gaseous MoBr2(CO)⁻, quartet, anion of: dibromo(carbonyl)molybdenum by ωB97X-D3(BJ) → net Hirshfeld charge on the Mo atom 0.18 e, Hirshfeld charge on each Br atom -0.41 e, net Hirshfeld charge on coordinated CO -0.35 e, unpaired spin population on molybdenum from Hirshfeld analysis 2.58, Hirshfeld spin density on each bromine atom 0.13, Hirshfeld spin population on the carbonyl ligand 0.16
gaseous MoCl4(PMe3)2⁻, quartet, anion of: tetrachlorobis(trimethylphosphine)molybdenum by ωB97X-D3(BJ) → net Hirshfeld charge on the Mo atom 0.30 e, minimum Hirshfeld charge on a single Cl atom -0.37 e, maximum Hirshfeld atomic charge q_max(Cl) -0.36 e, Hirshfeld charge on each trimethylphosphine ligand 0.09 e, unpaired spin population on molybdenum from Hirshfeld analysis 2.40, minimum stockholder (Hirshfeld) spin population at an individual Cl atom 0.10
gaseous MoOCl(NEt2)⁺, doublet, cation of: chloro(diethylamido)oxomolybdenum by ωB97X-D3(BJ) → net Hirshfeld charge on the Mo atom 0.92 e, net Hirshfeld charge on the O atom -0.22 e, net Hirshfeld charge on the Cl atom -0.08 e, Hirshfeld partial charge on the diethylamino group 0.38 e, unpaired spin population on molybdenum from Hirshfeld analysis 1.04, unpaired spin population on oxygen from Hirshfeld analysis -0.01
gaseous Mo(CO)6⁺, doublet, cation of: hexacarbonylmolybdenum by ωB97X-D3(BJ) → net Hirshfeld charge on the Mo atom 0.32 e, Hirshfeld charge on each CO ligand 0.11 e, unpaired spin population on molybdenum from Hirshfeld analysis 0.69, spin population of each coordinated CO from Hirshfeld analysis 0.05
gaseous MoCl2(PMe3)2⁻, doublet, anion of: dichlorobis(trimethylphosphine)molybdenum by ωB97X-D3(BJ) (remark: a ground state's spin is unsure) → net Hirshfeld charge on the Mo atom 0.13 e, minimum Hirshfeld charge on a single Cl atom -0.44 e, maximum Hirshfeld atomic charge q_max(Cl) -0.42 e, least positive Hirshfeld charge on one trimethylphosphine ligand -0.17 e, most positive Hirshfeld charge on one trimethylphosphine ligand -0.10 e, unpaired spin population on molybdenum from Hirshfeld analysis 0.79
gaseous MoO2(NEt2)⁺, singlet, cation of: (diethylamido)dioxomolybdenum by ωB97X-D3(BJ) → net Hirshfeld charge on the Mo atom 1.14 e, minimum Hirshfeld charge on a single O atom -0.28 e, maximum Hirshfeld atomic charge q_max(O) -0.25 e, Hirshfeld partial charge on the diethylamino group 0.39 e
gaseous MoO(OMe)⁻, triplet, anion of: methoxooxomolybdenum by ωB97X-D3(BJ) → net Hirshfeld charge on the Mo atom -0.10 e, q_Hirshfeld(terminal O on central Mo) -0.52 e, q_Hirshfeld(OMe) -0.38 e, unpaired spin population on molybdenum from Hirshfeld analysis 2.02, net Hirshfeld spin population at the lone O ligand of the central Mo -0.04, Hirshfeld spin on the OMe ligand 0.02
gaseous MoO(NMe2)2⁻, doublet, anion of: bis(dimethylamido)oxomolybdenum by ωB97X-D3(BJ) → net Hirshfeld charge on the Mo atom 0.31 e, net Hirshfeld charge on the O atom -0.51 e, least positive Hirshfeld partial charge on a dimethylamido (NMe2) ligand -0.42 e, highest net Hirshfeld charge of any dimethylamide ligand -0.38 e, unpaired spin population on molybdenum from Hirshfeld analysis 0.89, unpaired spin population on oxygen from Hirshfeld analysis 0.00
gaseous Mo(CO)3(NH3), name: amminetricarbonylmolybdenum by ωB97X-D3(BJ) → net Hirshfeld charge on the Mo atom 0.37 e, lowest net charge of one carbonyl ligand from Hirshfeld population analysis -0.22 e, most positive carbonyl ligand charge (Hirshfeld) -0.19 e, stockholder (Hirshfeld) charge on the ammine group 0.26 e
gaseous Mo(CO)4(PH3)⁻, doublet, anion of: tetracarbonyl(phosphine)molybdenum by ωB97X-D3(BJ) → net Hirshfeld charge on the Mo atom 0.05 e, lowest net charge of one carbonyl ligand from Hirshfeld population analysis -0.29 e, most positive carbonyl ligand charge (Hirshfeld) -0.24 e, Hirshfeld (stockholder) charge on the phosphane ligand 0.02 e, unpaired spin population on molybdenum from Hirshfeld analysis 0.36, lowest integrated Hirshfeld spin density on a single carbonyl ligand -0.04
gaseous MoH2Cl3, name: trichlorodihydridomolybdenum by ωB97X-D3(BJ) → net Hirshfeld charge on the Mo atom 0.56 e, Hirshfeld charge on each H atom -0.02 e, minimum Hirshfeld charge on a single Cl atom -0.20 e, maximum Hirshfeld atomic charge q_max(Cl) -0.15 e, unpaired spin population on molybdenum from Hirshfeld analysis 0.82, Hirshfeld spin density on each hydrogen atom 0.01
gaseous MoFCl⁻, sextet, anion of: chlorofluoromolybdenum by ωB97X-D3(BJ) → net Hirshfeld charge on the Mo atom 0.00 e, net Hirshfeld charge on the F atom -0.47 e, net Hirshfeld charge on the Cl atom -0.53 e, unpaired spin population on molybdenum from Hirshfeld analysis 4.73, unpaired spin population on fluorine from Hirshfeld analysis 0.11, unpaired spin population on chlorine from Hirshfeld analysis 0.15
gaseous MoMeF⁺, quartet, cation of: fluoro(methyl)molybdenum by ωB97X-D3(BJ) → net Hirshfeld charge on the Mo atom 1.15 e, methyl ligand Hirshfeld charge q(Me) 0.05 e, net Hirshfeld charge on the F atom -0.19 e, unpaired spin population on molybdenum from Hirshfeld analysis 2.83, Hirshfeld spin population on the methyl ligand 0.05, unpaired spin population on fluorine from Hirshfeld analysis 0.11
gaseous MoEt⁺, quintet, rearranged, cation of: ethylmolybdenum by ωB97X-D3(BJ) → net Hirshfeld charge on the Mo atom 0.85 e, unpaired spin population on molybdenum from Hirshfeld analysis 3.88
gaseous MoCp(CO)(NO), name: carbonyl(cyclopentadienyl)(nitrosyl)molybdenum by ωB97X-D3(BJ) → net Hirshfeld charge on the Mo atom 0.43 e, Hirshfeld charge of the cyclopentadienyl ligand -0.04 e, net Hirshfeld charge on coordinated CO -0.14 e, Hirshfeld charge on the nitrosyl ligand -0.26 e
gaseous Mo(NtBu)2(NH2)2⁻, doublet, anion of: diamidobis(tert-butylimido)molybdenum by ωB97X-D3(BJ) → net Hirshfeld charge on the Mo atom 0.66 e, least positive Hirshfeld charge on one tert-butylimido ligand -0.54 e, most positive Hirshfeld charge on one tert-butylimido ligand -0.49 e, charge on each amido ligand (Hirshfeld) -0.32 e, unpaired spin population on molybdenum from Hirshfeld analysis 0.83, lowest Hirshfeld spin population on one tert-butylimido ligand 0.02
gaseous MoClBr2, name: dibromochloromolybdenum by ωB97X-D3(BJ) → net Hirshfeld charge on the Mo atom 0.50 e, net Hirshfeld charge on the Cl atom -0.18 e, Hirshfeld charge on each Br atom -0.16 e, unpaired spin population on molybdenum from Hirshfeld analysis 2.70, unpaired spin population on chlorine from Hirshfeld analysis 0.10, Hirshfeld spin density on each bromine atom 0.10
gaseous Mo(PhEt)⁻, doublet, anion of: (ethylbenzene)molybdenum by ωB97X-D3(BJ) → net Hirshfeld charge on the Mo atom -0.17 e, Hirshfeld charge on the ethylbenzene ligand -0.83 e, unpaired spin population on molybdenum from Hirshfeld analysis 0.89, Hirshfeld spin population on the ethylbenzene ligand 0.11
gaseous Mo(EtCp)H2, name: (ethylcyclopentadienyl)dihydridomolybdenum by ωB97X-D3(BJ) → net Hirshfeld charge on the Mo atom 0.40 e, Hirshfeld charge of the ethylcyclopentadienyl group 0.00 e, Hirshfeld charge on each terminal H atom bonded to the central Mo -0.20 e, unpaired spin population on molybdenum from Hirshfeld analysis 2.67, Hirshfeld spin population on the ethylcyclopentadienyl ligand 0.25, Hirshfeld spin population per terminal H on the central Mo 0.04
gaseous MoCl5(NH2)⁻, doublet, anion of: amidopentachloromolybdenum by ωB97X-D3(BJ) → net Hirshfeld charge on the Mo atom 0.63 e, minimum Hirshfeld charge on a single Cl atom -0.38 e, maximum Hirshfeld atomic charge q_max(Cl) -0.28 e, Hirshfeld fragment charge of the amide (NH2) ligand -0.08 e, unpaired spin population on molybdenum from Hirshfeld analysis 0.85, minimum stockholder (Hirshfeld) spin population at an individual Cl atom -0.01
gaseous MoOS⁻, quartet, anion of: oxosulfidomolybdenum by ωB97X-D3(BJ) → net Hirshfeld charge on the Mo atom 0.15 e, net Hirshfeld charge on the O atom -0.50 e, net Hirshfeld charge on the S atom -0.65 e, unpaired spin population on molybdenum from Hirshfeld analysis 2.93, unpaired spin population on oxygen from Hirshfeld analysis 0.03, unpaired spin population on sulfur from Hirshfeld analysis 0.04
gaseous MoMe2⁻, sextet, anion of: dimethylmolybdenum by ωB97X-D3(BJ) (remark: a ground state's spin is unsure) → net Hirshfeld charge on the Mo atom 0.05 e, net charge on each methyl ligand from Hirshfeld population analysis -0.52 e, unpaired spin population on molybdenum from Hirshfeld analysis 4.69, Hirshfeld fragment spin population per methyl ligand 0.15
gaseous MoOF4⁺, doublet, cation of: tetrafluorooxomolybdenum by ωB97X-D3(BJ) → net Hirshfeld charge on the Mo atom 1.30 e, net Hirshfeld charge on the O atom -0.12 e, minimum Hirshfeld charge on a single F atom -0.10 e, maximum Hirshfeld atomic charge q_max(F) 0.13 e, unpaired spin population on molybdenum from Hirshfeld analysis 0.01, unpaired spin population on oxygen from Hirshfeld analysis 0.00
gaseous MoCl2(NH2), name: amidodichloromolybdenum by ωB97X-D3(BJ) → net Hirshfeld charge on the Mo atom 0.58 e, Hirshfeld charge on each Cl atom -0.25 e, Hirshfeld fragment charge of the amide (NH2) ligand -0.08 e, unpaired spin population on molybdenum from Hirshfeld analysis 2.73, Hirshfeld spin density on each chlorine atom 0.11, Hirshfeld spin population ρs(amido) 0.06